Simulation summary

An O atom (bonded to 1 In, 1 Ga and 1 Zn; 3.96 Å from the defect) at interstitial H (charge -1; as H on metal; nearest metals Zn at 1.8 Å, Zn at 2.0 Å, Ga at 2.0 Å, Ga at 2.8 Å and Zn at 3.1 Å) in melt-quenched amorphous InGaZnO4 (quench rate 3 K/ps) was studied in DFT (r2SCAN) (remark: not checked against measurements; a learned potential made the glass; usually not the lowest form at this charge; without the cell's charged background, about 0.2 eV higher per unit of positive charge; with the core hole its sign may differ), where its initial-state O 1s binding-energy shift (relative to its element's mean in the defect-free film) equals -0.38 eV and its initial-state O 1s binding-energy shift (relative to the same atom without the defect) equals -0.02 eV.